Calculated properties

PNbS4 in I-4 / SevenNet-l3i5 (machine-learned potential) (remark: without LO-TO splitting) / highest phonon wavenumber at q = 0 (without LO–TO splitting): 391 cm^-1
wurtzite BeTe / DFT-PBE / V/N: 22.5 Å³ per atom
Bi3SbSeTe5 in Pm, -2.4% uniaxial deformation along [100] / PBE+D3(BJ) / V/N: 32.0 Å³ per atom
NbTa2O6 in P-3m1, under biaxial strain of +1.2% in the (0001) plane / CHGNet 0.3.0 (machine-learned potential) / V/N: 10.6 Å³ per atom
PrAuCd in P63/mmc / PET-OMat-S (machine-learned potential) / G_H: 19.87 GPa / E_VRH: 53.78 GPa / second-order elastic constant C11: 114.0 GPa / second-order elastic constant C12: 75.86 GPa / second-order elastic constant C13: 39.27 GPa / second-order elastic constant C33: 62.25 GPa
Pb2BiNbO6 in Amm2, under biaxial strain of -1% in the (010) plane / DFT-r2SCAN / V/N: 16.8 Å³ per atom
BaSc2TiO6 in R32 / MACE-MPA-0 (machine-learned potential) (remark: without LO-TO splitting) / highest phonon wavenumber at q = 0 (without LO–TO splitting): 731 cm^-1
ZrPtS2Se2, 2D form, under an in-plane biaxial strain of +1.5% / DFT-r2SCAN / average nearest-neighbor distance: 2.476 Å / distance between the outermost atomic planes: 3.118 Å / shortest bond length from Zr to its first coordination sphere: 2.469 Å / distance from Zr to its farthest first-shell neighbor: 2.851 Å
Hf3TiS8, sheet, -2% biaxial strain in its plane / MACE-MPA-0+D3(BJ) (machine-learned potential) (remark: without LO-TO splitting) / highest phonon wavenumber at q = 0 (without LO–TO splitting): 355 cm^-1
YAlN2 in Cm, Pm-ordered, unlike-pair fraction 50% / DFT-PBE / relative energy vs. R3m ordering: 0.003 meV per atom
MgZn4S3Se2 in R3m, +2.4% uniaxial deformation along [1-100], cell otherwise fixed / AM05 / harmonic average of the effective mass of holes over crystal directions: 0.397 m0 / E(ε) − E(0): 4.122 meV per atom / uniaxial stress σ (positive in tension): 2.309 GPa
ordered Sn0.1875Si0.3125Ge0.5 in Cm, Cm-ordered, unlike-pair fraction 46% / PET-OMat-S (machine-learned potential) / total energy with respect to the Cm configuration with 50% unlike-atom pairs: 15.79 meV per atom